Computed values

Au6Ag (C2/m), (001) surface, 6.4-Å-thick slab by GGA-PBEsol → surface energy γ 1.2 J/m^2
ordered Mg0.25Cd0.25Zn0.5O (P3m1) by MACE-MPA-0 (machine-learned potential) (remark: without LO-TO splitting) → highest-frequency Γ mode without LO–TO splitting 546 cm⁻¹
MoPI (P6_3mc), tellurium-for-iodine substitution, substituted fraction x = 1/8 by rev-vdW-DF2 → substitution energy -0.3 eV
TiWCP (R3m), (11-20) surface, 9.4-Å-thick slab by r²SCAN → surface energy γ 2.1 J/m^2
PbFCl-type SrFBr, (100) surface, 10.4-Å-thick slab by rVV10 (remark: doubtful: it includes the strain energy of another functional's geometry) → surface energy γ 0.6 J/m^2
V3MoO8 (Immm) by GGA-PBEsol → a 5.645 Å, lattice constant b 6.481 Å, c-axis length 6.559 Å, volumetric mass density 5.214 g/cm3, mean nearest-neighbour (NN) spacing 1.921 Å, average nearest-neighbor distance around V (CN = 6) 1.930 Å
BaSnF4 (barium tin tetrafluoride) (P4/nmm), freestanding sheet, 1L by PBE0@PBE → calculated direct band gap 6.347 eV
Mg3ZnN (R-3m), neutral carbon in an interstitial position, 40-atom simulation cell by GGA-PBE → largest host-atom relaxation distance 0.117 Å
ordered BiSbSe1.5Te1.5 (Cm), freestanding sheet, 1L by PBE+D3(BJ) (remark: doubtful) → ionization energy 5.6 eV
ordered InTe0.25Se0.5S0.25 (P3m1), nitrogen-for-sulfur substitution, substituted fraction x = 1/4 by LDA (remark: doubtful: the moment doesn't fit the electron count, so bands are partly filled on this k-mesh) → net magnetic moment of the simulation cell (spin only) 0.885 Bohr magnetons, maximum local spin moment 0.185 Bohr magnetons
WMoS4 (Pmma) by r2SCAN+D3(BJ) → a 12.36 Å, lattice constant b 3.170 Å, c-axis length 5.491 Å
low cristobalite (silicon(IV) oxide), (100) surface, 5.0-Å-thick slab by revTPSS → EA 2.6 eV; vs measured: SiO2 (amorphous): electron affinity 0.9 eV (300 K, approximate)
BN (P-6m2) by non-SCC DFTB+LJ (tight binding) (remark: doubtful) → electron effective mass m* 0.82 m₀
Mo3ReS8 (Pmm2), neutral S vacancy (site 4 of 4), 24-atom cell, from the pure elements by SevenNet-l3i5 (machine-learned potential) (remark: doubtful: it includes the strain energy of another functional's geometry) → E_form 2.1 eV
RuNi2Si6 (P-3m1), (10-10) surface, 10.0-Å-thick slab by BLYP → workfunction 4.3 eV
AlCu (R-3m), (11-20) surface, 8.3 Å film by LDA (remark: doubtful: it includes the strain energy of another functional's geometry) → surface energy γ 1.4 J/m^2
hexagonal diamond elemental silicon (P6_3/mmc), at a (0001) biaxial strain of -1.5% by GGA-PBEsol → a 3.769 Å, c-axis length 6.372 Å; vs measured: unstrained Si (δ-Si, α-La type, P63/mmc): a = 3.8, c = 6.28 Å (decompressed from β-Si)
Pd5InP (P4/mmm), selenium-for-phosphorus substitution, substituted fraction x = 1/4 by WC → electronic DOS in a window of about ±0.4 eV centered on the Fermi energy 0.270 states/eV per atom
CdFeCoSb2P6O24 (R3) by PET-OMat-S (machine-learned potential) → speed of sound (shear waves, polycrystal) 3.426 km/s, elastic-constant Debye temperature TD 479.9 K
PdAuSn2 (P-3m1), (10-10) surface, 11.0 Å film by PET-OMAD-S (machine-learned potential) → surface energy γ 0.8 J/m^2
ordered Hf0.5Zr0.5SiO4 (C2/m) by GGA-PBEsol → a 15.11 Å, lattice constant b 3.043 Å, c-axis length 6.851 Å
ordered Al0.25In0.75P0.5As0.5 (Fmm2) by GW (G0W0@PBE) → calculated band gap 1.2 eV
ordered Hf0.5Zr0.5O2 (P2_1), (100) surface, 10.2-Å-thick slab by r²SCAN → ionization energy 7.5 eV
TaWO4 (Cmmm), (010) surface, 7.1 Å film by GGA-PBEsol (remark: doubtful) → electronic DOS in a window of about ±0.2 eV centered on the Fermi energy 0.410 states/eV per atom
ordered MgGe0.5Si0.5O3 (R3), neutral antisite magnesium on the germanium sublattice, 40-atom simulation cell by GGA-PBEsol → net magnetic moment of the simulation cell (spin only) 2 Bohr magnetons, maximum local spin moment 0.110 Bohr magnetons
polar orthorhombic hafnium(IV) oxide (Pca2_1), (100) surface, 5.2-Å-thick slab by HSE06@PBE → calculated band gap 5.9 eV; vs measured: bulk HfO2 (monoclinic, P21/c): band gap 5.7 eV
HfWC (P3m1) by SevenNet-l3i5 (machine-learned potential) → lowest Γ-point phonon frequency excluding acoustic modes (imaginary reported as negative) 119.2 cm⁻¹
orthorhombic germanium(II) sulfide, freestanding sheet, 1L by rVV10 (remark: doubtful: the k-mesh, or the interpolation on it, may be too coarse) → cleavage energy Ecl 0.5 J/m^2
Ga2TeSe (P63mc) by PBE+D3(BJ) → formation energy per atom -0.4 eV per atom
ordered Ge0.5Si2.5N4 (Pm), neutral vacancy on the nitrogen sublattice (site 5 of 8), 28-atom simulation cell by LDA (remark: doubtful) → net magnetic moment of the simulation cell (spin only) 0.499 Bohr magnetons, maximum local spin moment 0.166 Bohr magnetons
AgInS2 (Pna21), (010) surface, 8.2 Å film by GGA-PBEsol → EA 4.6 eV
ordered In0.75Al0.25As0.75Sb0.25 (R3m), neutral antisite aluminum on the antimony sublattice, relative to the pure elements, supercell of 32 atoms by MACE-MPA-0 (machine-learned potential) → E_form 1.1 eV